Calculations on Li3VO4 (I-42m) with HSE06 yield a lowest Γ-point phonon frequency excluding acoustic modes (imaginary reported as negative) of 248.4 cm⁻¹.
Calculations on GeCl3 (R-3) with HSE06+D3 yield a lowest Γ-point phonon frequency excluding acoustic modes (imaginary reported as negative) of 26.07 cm⁻¹.
Calculations on GaSiO3 (P-31m) with r2SCAN+D4 yield a lowest Γ-point phonon frequency excluding acoustic modes (imaginary reported as negative) of 190.8 cm⁻¹, a one-third of the trace of the high-frequency dielectric tensor of 3.293, a polarization-averaged long-wavelength refractive index of 1.815 and a birefringence Δn (ne − no) of 0.062.
Calculations on A15 IrV3 (biaxially strained by +3.6% in the (111) plane) with HSE06 yield a lowest Γ-point phonon frequency excluding acoustic modes (imaginary reported as negative) of 136.6 cm⁻¹.
With PET-OMat-S (machine-learned potential), we obtain for Nb2Ag (I4/mcm) a lowest Γ-point phonon frequency excluding acoustic modes (imaginary reported as negative) of 36.98 cm⁻¹.
Calculations on Al4N3P (P-43m) with PET-MAD-S 1.6 (machine-learned potential) yield a lowest Γ-point phonon frequency excluding acoustic modes (imaginary reported as negative) of 269.1 cm⁻¹, a κl,avg (300 K) of 90.94 W/m·K and a Tr(κL)/3 at 300 K with zero isotopic mass variance of 90.97 W/m·K.
With PBEsol, we obtain for CoMnTa4 (I422) a lowest Γ-point phonon frequency excluding acoustic modes (imaginary reported as negative) of 47.77 cm⁻¹.
Calculations on AuGeY2 (Amm2) (lattice parameters set to Y2PdGe values) with PET-OMat-S (machine-learned potential) yield a lowest Γ-point phonon frequency excluding acoustic modes (imaginary reported as negative) of 78.82 cm⁻¹.
With HSE06, we obtain for BaPtZn (P63/mmc) a lowest Γ-point phonon frequency excluding acoustic modes (imaginary reported as negative) of 47.64 cm⁻¹.
Calculations on CoMo (P4/mmm) (biaxially strained by -1% in the (001) plane) with HSE06 yield a lowest Γ-point phonon frequency excluding acoustic modes (imaginary reported as negative) of 177.0 cm⁻¹.
Calculations on LaLi2S3 (P-3m1) with PET-OMat-S (machine-learned potential) yield a lowest Γ-point phonon frequency excluding acoustic modes (imaginary reported as negative) of -67.88 cm⁻¹.
With r2SCAN+D3(BJ), we obtain for 1T-Se2Ta (P-3m1) a lowest Γ-point phonon frequency excluding acoustic modes (imaginary reported as negative) of 154.4 cm⁻¹.
Calculations on AgPd2Zn (Fm-3m) (at 16 gigapascals) with CHGNet 0.3.0 (machine-learned potential) yield a lowest Γ-point phonon frequency excluding acoustic modes (imaginary reported as negative) of 149.0 cm⁻¹.
Calculations on Ga3O8ScZn2 (R-3m) with r2SCAN yield a lowest Γ-point phonon frequency excluding acoustic modes (imaginary reported as negative) of 122.2 cm⁻¹.
With r2SCAN+D3(BJ), we obtain for C3BrN (P21/m) (at 3 GPa) a lowest Γ-point phonon frequency excluding acoustic modes (imaginary reported as negative) of 59.59 cm⁻¹.
Calculations on CoIrO6Sc (P312) (lattice parameters set to LaIrCoO6 values) with MACE-MPA-0 (machine-learned potential) yield a lowest Γ-point phonon frequency excluding acoustic modes (imaginary reported as negative) of -181.7 cm⁻¹.